Crystal, Space group, Theory, Density [g/cm³], Energy above competing phases [meV/atom], Cohesive energy [eV/atom]
LiBC, F-43m, DFT (r2SCAN), 2.63, 614, 4.96
LiCrO2, Fd-3m, DFT (r2SCAN), 4.37, -127, 5.11